With r2SCAN+rVV10, we obtain for a polar o-phase (Pca21) Hf0.5Zr0.5O2 (111) layer between two grounded Pt (111) contacts (6 cation planes thick, ordered alloy, fcc Pt strained to fit the film, abrupt single-domain model, polarization counted from cubic fluorite, with 1/2 O added for each outermost cation at its top interface, polarized toward the top interface, at the interface that the polarization points toward) (remark: not checked against measurements; an electrode reconstructed; the film became distorted at an interface; the film reconstructed here) an areal number density of film O to electrode Pt contacts of 8.8 per nm², a closest O(film)···Pt(electrode) contact of 1.96 Å, a mean interfacial bond length between film O and electrode Pt of 2.04 Å, an areal number density of film Hf to electrode Pt contacts of 13.3 per nm², a closest Hf(film)···Pt(electrode) contact of 3.14 Å and a mean interfacial bond length between film Hf and electrode Pt of 3.51 Å.